Calculated properties

Formula; Space group; Method; Wire-grid extinction ratio at 193 nm [dB]; Wire-grid transmittance at 193 nm [%]
SrGe4O9; P321; Meep, on r2SCAN with the gap of HSE06; 4.9; 72
V11Ti2Ga11O48; P1; Meep, on r2SCAN with the gap of HSE06; 63.7; 28